Simulation summary

OH-terminated α-quartz SiO2(0001) (9.7 geminal silanols/nm²), etch step (*O)2SiF(OH) + HF(g) + HF(g) → (*O)SiF2(OH) + *OH + HF(g) (HF breaking the Si-O back bond, with a second HF as the proton's relay), surface area of 1.44 nm² per cell by ωB97M-V//r²SCAN+rVV10 with a CCSD(T) cluster correction (remark: not checked against measurements; a better way to the gas may need less) → reaction energy of the product desorption step 0.45 eV